First-principles data

## cubic Ti2PbSrO6 (Fm-3m, no. 225)
DFT (r2SCAN) results
ρ_calc: 6.70 g/cm^3
decomposition energy (negative if stable): 14 meV per atom
cohesive energy of the solid: 6.07 eV atom⁻¹

## (011) orthorhombic Rb2WO6Se surface (Pnma, no. 62)
DFT (r2SCAN) results
E_surf: 0.28 J/m2

## hexagonal calcium metaborate (P6_3, no. 173), ISPIN = 1
DFT (r2SCAN) results
ρ_calc: 3.34 g/cm^3
cohesive energy of the solid: 6.60 eV atom⁻¹
lab value: CaB2O4 (II, Pccn): density 2.885 g/cm³ (high-pressure form)

## (0001) rhombohedral Sc2NbMo2C4H surface (R-3m, no. 166)
DFT-PBEsol results
E_surf: 0.82 J/m2

## rhombohedral boron monoselenide (R3m, no. 160)
HSE06+D3 results
volume: 15.4 Å³/atom

## monoclinic MoOsSr2O6 (P2_1/c, no. 14)
r²SCAN+U results
volume: 12.7 Å³/atom

## rhombohedral IrIn6O12 (R-3, no. 148)
hybrid DFT (HSE06) results
calculated direct band gap: 1.91 eV
calculated energy gap including spin-orbit interaction: 1.71 eV

## CdIn2SiP4 (I-42m)
DFT (r2SCAN) results
volume: 23.4 Å³/atom

## rhombohedral silver subfluoride (R-3m, no. 166)
DFT (r2SCAN) results
enthalpy of formation: -0.85 eV atom⁻¹
lab value: Ag2F (P-3m1): formation enthalpy -212 kJ/mol

## Ge2Si (P-62m)
hybrid DFT (HSE06) results
calculated energy band gap: 0.74 eV

## (111) orthorhombic Bi3Ni4 surface (Cmcm, no. 63), ISPIN = 1
r²SCAN+rVV10 results
E_surf: 0.89 J/m2

## orthorhombic TiHf2ScN4 (Cmmm, no. 65), spin-orbit: if heavy
Ziman's formula (on r²SCAN's electron-phonon coupling, with PBEsol's spin-orbit correction) results
phonon-limited TCR at room temperature (r2SCAN, including any SOC correction): 0.437 % per K

## LiMnF3 (Cc)
r²SCAN+U results
largest atomic magnetic moment: 4.22 Bohr magnetons
magnetic polarization J: 0.00 T
energy by which FM order is favored over the best competing order: -13 meV per magnetic atom

## rhombohedral CoBO3 (R-3c, no. 167), wavelength: 193
hybrid DFT (HSE06) results
refractive index n at 193 nm from the HSE06 band structure: 2.30
optical birefringence at a wavelength of 193 nm based on the HSE06 electronic structure: 0.067

## trigonal Al13Mg3O2 (P-3m1, no. 164)
DFT (r2SCAN) results
shear modulus of elasticity: 50 GPa
Young's modulus of elasticity: 126 GPa

## hexagonal Cu2Rb2SeS (P-6m2, no. 187)
r²SCAN+rVV10 results
magnetization M: 0.00 μB/atom